Task: estimate the r²SCAN+rVV10 result for Cs4FeSe2I2 in Immm.
Answer: maximum magnetic moment on an individual atom 3.10 μ_B, saturation magnetic polarisation Js 0.00 T and lowest energy among non-FM spin configurations, referenced to FM -363 meV per magnetic atom

Q: What does r²SCAN+U give for CuNa4Ni3O8 in C2/m (remark: the magnetic order is undecided)?
A: The maximum magnetic moment on an individual atom is 1.00 μ_B, the saturation magnetic polarisation Js is 0.00 T and the lowest energy among non-FM spin configurations, referenced to FM is -3.7 meV per magnetic atom.